- clean RuAl(110) surface, surface Ru atom (bonded to 6 Al and 4 Ru, and to N of the adsorbate; 0.2 Å above the adsorbate-free surface's top heavy atom) beside reacted SiH(NMe2)3 (split into C6H18N3Si (on Ru) and H (on Ru)), areal coverage of 1.00 per square nanometer: RPBE ΔSCF on r2SCAN+rVV10 geometries (remark: its lab check passed, but had no case like this; other products may be lower) Ru 3d5/2 relative binding energy (substrate line set to zero) 0.22 eV